the gas-phase abstraction HfI4 + GeH3 → HfI3 + GeH3I by ωB97X-D3(BJ) -> transition-state entropy at 298 K and 1 bar (relative to the separated reactants, doublet path) -151.0 J/(mol K), zero-point contribution to the transition-state enthalpy (relative to the separated reactants, doublet path) 10.4 kJ/mol
PtAl2 (Fm-3m), free-standing 1.05 nm diameter [110] nanowire, 21 atoms per repeat, as Al14Pt7 by RPBE on rescaled r2SCAN geometries (remark: this method missed its lab check on elements' work functions; partly reconstructed from the ideal cut) -> electron work function 4.13 eV
aqueous cleavage of the Si-B bond of Si(OH)3-BH3⁻ (a cluster model of boron-doped silicon) by F⁻, 3 additional explicit water molecules, 1 M etchant, direct pathway without an adduct, not the lowest path found by r2SCAN-D4/SMD//B3LYP-D4 (remark: this method missed its lab check; continuum solvation is poor at so high a charge) -> Gibbs energy of activation at 25 °C taken as the largest increase from the reactants or any preceding minimum 126.4 kJ mol⁻¹
bare Ge(100), with buckled dimers (p(2×2)), surface Ge atom (bonded to 3 Ge, and to Cl of the adsorbate; 0.6 Å below the adsorbate-free surface's top heavy atom; one of 2 alike) beside the adsorbed product of the step TiCl4 → TiCl3* + Cl*, coverage 0.78 per nm² by r2SCAN ΔSCF on r2SCAN+rVV10 geometries (remark: its lab check passed, but had no case like this; a 3p hole stands in for the 3d one; the product may have lower forms) -> BE(Ge 3d5/2) relative to E_vac of the surface prior to adsorption (single-line experimental calibration) 34.21 eV, Ge 3d5/2 binding energy shift relative to the substrate peak 0.41 eV, initial-state contribution to the Ge 3d5/2 core-level shift relative to the substrate peak 0.26 eV, final-state (screening) contribution to the Ge 3d5/2 binding energy shift from the substrate line 0.15 eV